Simulation summary

HSE06 gives AlLaSc2Te6 (space group Cmc21) a calculated E_g (direct) of 1.61 eV, a theoretical density of 5.05 g/cm³ and a ΔE vs. competing phases of 68 meV per atom.
r2SCAN gives Be2C5Ti4 (space group R-3m) a theoretical density of 4.30 g/cm³, a cohesive energy of 6.48 eV/atom and a total density of states (TDOS) at E_F of 0.119 per eV per atom.
HSE06 predicts that CaFeO12P3Sn (space group R3c) (remark: without scattering by spins) has an a-axis lattice thermal conductivity at 300 K (BTE, HSE06) of 2.57 W/m·K, a HSE06 phonon thermal conductivity in the b direction at 300 K from Boltzmann transport theory of 2.57 W/m·K, a HSE06 κ_ph(300 K) along the crystallographic c axis from the Peierls–Boltzmann equation of 2.17 W/m·K, an isotopically pure mean κ_L at 300 K (HSE06, BTE) of 2.44 W/m·K and a HSE06 BTE lattice thermal conductivity κ_L in the best-conducting direction at 300 K of 2.57 W/m·K.
r2SCAN gives Cd2Ni2SnSbO8 (space group P2/m) a modulus of rigidity of 43 GPa and a Young's modulus of elasticity of 118 GPa.